First-principles data

formula; space group; system; theory; density of states at the Fermi level [states/(eV atom)]
Ta; Im-3m; free-standing 0.47 nm thick (110) film, 2 atomic layers; r2SCAN; 1.62